Simulation summary

r²SCAN gives CaYNi (space group Cmcm, #63) a bulk modulus B of 38 GPa.